{"compound": "GaN", "space_group": "P63mc", "system": "Sc on Ga's site at the threading edge (a-type) dislocation, Burgers vector 1/3⟨11-20⟩, line along [0001], glide plane (1-100), core structure: 5/7 ring, one defect per 10.4 Å of line", "method": "r²SCAN", "shortest interatomic distance to Sc at the core in charge state 0 [angstrom]": 2.09, "Löwdin charge on Sc at the dislocation core in charge state 0 [e]": 1.29, "distance from the dislocation core center to the most stable site, q = 0 [angstrom]": 3.7, "ΔV/V (Voronoi) of its most favorable site in the clean core (q = 0) [%]": 14.3}